Computed values

Formula & Case & Method & Remark & Core-level Hf 4f binding-energy shift (relative to the mean line inside the orthorhombic Hf0.5Zr0.5O2 without the defect) [eV] \\
\hline
orthorhombic Hf₀.₅Zr₀.₅O₂(100) slab supported on non-crystalline SiO₂ & Hf atom (bonded to 1 H at 1.98 Å and 7 O at 2.06 to 2.26 Å; bonded to the added H; 4.0 Å into the orthorhombic Hf0.5Zr0.5O2 from the interface) at interstitial H (charge -1; 4.1 Å into the orthorhombic Hf0.5Zr0.5O2 from the interface) in a stack & r2SCAN ΔSCF on HSE06 geometries & atoms' shifts narrowly missed their lab check; one small model of the interface; the alloy is an ordered stand-in; the frozen core made Hf's shifts 21% too large in test molecules & -0.44 \\